Computed values

ωB97X-D3(BJ) predicts that gaseous PHF⁻ (singlet, anion of: fluorohydridophosphorus) has a P–H interatomic distance of 1.435 Å, a P–F interatomic distance of 1.707 Å and a F–P–H angle of 95 °.
PBE0-D3(BJ) gives gaseous PH2(OEt) a P-H bond distance, center to ligand of 1.433 Å, a P-O bond distance, center to ligand of 1.634 Å, an IAO partial charge of the central P atom of 0.49 e and a Bader charge of the central P atom of 1.81 e.
ωB97X-D3(BJ) gives gaseous PH(NHMe)2 (name: bis(methylamino)phosphine) a r(P-H) (center to ligand) of 1.420 Å, a r(P-N) (center to ligand) of 1.692 Å, a H–P–N angle of 95 ° and a θ_N-P-N of 112 °.
ωB97X-D3(BJ) gives gaseous PH2Br (name: bromophosphine) a r(P-H) (center to ligand) of 1.415 Å, a P–Br interatomic distance of 2.224 Å, a Br–P–H angle of 96 ° and a θ_H-P-H of 93 °.